Compound  Case  Method  Remark  Mean O K-edge absorption onset over 34 sites (cross-section threshold 0.25 Mb, 1 eV broadening, calibrated to the measured ZnO peak) [eV]  O K-edge XANES onset energy (minimum across 34 sites, 0.25 Mb cross-section criterion, 1 eV broadening, energy scale aligned with the measured ZnO peak) [eV]  Maximum O K-edge absorption onset over 34 sites (cross-section threshold 0.25 Mb, 1 eV broadening, calibrated to the measured ZnO peak) [eV]  SD (1σ) of the O K-edge XANES onset energy over 34 sites [eV]  Mean O K-edge onset energy of the 4 sites coordinated by 2 In and 1 Ga (at a cross section of 0.25 Mb, 1 eV broadening, aligned to the experimental ZnO peak) [eV]  Mean O K-edge onset energy of the 3 sites coordinated by 2 In and 2 Zn (at a cross section of 0.25 Mb, 1 eV broadening, aligned to the experimental ZnO peak) [eV]
amorphous InGaZnO4 (cooled at 270 K/ps)  O atom (of those within 4 Å) whose 1s level changes most at an O vacancy (charge +2)  r2SCAN with a full core hole  such values missed their lab check; a learned potential made the glass; some sites aren't minima in HSE06; some sites include a lasting rearrangement of the glass  531.92  530.27  532.72  0.66  531.30  531.83